amorphous SiO2 surface with an F coverage of 4.1 nm⁻², reaction Si* + F* + Si(CH3)3(OCH3)(g) → Si(OCH3)* + SiF(CH3)3(g) at a top Si atom (originally bonded to 3 O and 1 F), 1.45 nm² cell; ωB97M-V//r2SCAN+rVV10 (remark: not checked against measurements; one patch of a glass that a learned potential made); reaction energy of ligand uptake: -0.24 eV
NiAl in #221, freestanding [111]-oriented nanowire, 0.85 nm in diameter,, 24 atoms per repeat, as Al12Ni12; RPBE on rescaled r2SCAN geometries; DOS at EF: 0.547 states/(eV atom)
surface-bound SiCl2F on (210)-oriented HfSi (silicon termination, axial lengths b < c < a); RPBE//rev-vdW-DF2 (remark: the same calculation in rev-vdW-DF2 missed its lab check); formation energy ΔEf with respect to gaseous HF, SiH4, HCl and H2: -3.36 eV
Zr2Si in #140, single Zr self-diffusion hop by the vacancy mechanism, 3.17 Å jump with fractional vector 0.18, 0.18, -0.5; PBEsol + a wind-force scattering model (remark: the same calculation in r2SCAN missed its lab check; not relaxed in its magnetic state; its sign is often wrong in transition metals); electromigration wind-force coefficient K, Z*_wind × ρ, with j parallel to the jump vector (negative = force in the direction of electron flow): 481 μΩ cm
asymmetric 48.2° grain boundary (5 -7 1)/(-1 -1 1) (Σ15) in CsCl-type RuAl; RPBE (remark: not checked against measurements); grain boundary energy (γgb): 1.54 J/m2
polar o-phase (Pca21) HfO2 (100) film with 6 layers of metal ions and vacuum on both sides, polar axis c, with 1 × (O replaced by 2 Cl) on each face per 25 Å² cell; HSE06 on r2SCAN+rVV10 geometries (remark: not checked against measurements; the k-mesh can miss a band edge); electron affinity from the bulk CBM, averaged over both surfaces: 3.24 eV
gas-phase reaction Ta(NtBu)(OiPr)3 → Ta(NtBu)(OH)(OiPr)2 + propene; r2SCAN-D4//PBE0-D3(BJ) (remark: not checked against measurements); HTS − H_reactants at 298 K, single step: 230.5 kJ/mol
*SiH2Cl2 → *SiHCl2 + *H on NbSi2(10-12) (Si-terminated); harmonic transition-state theory on rev-vdW-DF2 (remark: this method missed its lab check on barriers); log10 k_fwd (s⁻¹) at 200 °C: 13.0; log10 k_fwd (s⁻¹) at 300 °C: 13.1; log10 k_fwd (s⁻¹) at 400 °C: 13.1; log10 of the reverse rate constant in s⁻¹ at 300 °C, per site at unit coverages: 9.4; log10 of the probability of reaction per surface impingement from the gas at 300 °C: 0.0